{"compound": "amorphous indium-zinc oxide (5:1 In:Zn)", "system": "In atom (bonded to 5 O; 2.87 Å from the defect) at an O vacancy holding two H (charge 0; as two H on metals; the missing O was bonded to 3 In; nearest metals In at 2.0 Å, In at 2.3 Å, In at 2.5 Å, Zn at 2.9 Å and In at 3.4 Å)", "method": "LAK on r²SCAN geometries", "remark": "such values missed their lab check, which had only other elements; a learned potential made the glass", "quadrupole coupling constant C_Q of ¹¹⁵In [MHz]": 147}